DFT results

* O interstitial in low-density amorphous InGaZnO4 (5.24 g/cm³), at a site where it rests at charge 0 as a peroxide ion, with O bonded to Ga at 1.94 Å, Ga at 1.97 Å, and O bonded to Zn at 1.97 Å, In at 2.34 Å: DFT-r2SCAN (remark: a learned potential made the glass; not checked against measurements, and a related check on crystals missed; the RPA puts such levels lower in energy; one site in one model; includes a lasting rearrangement of the glass) transition level below conduction band (0/-2) 0.75 eV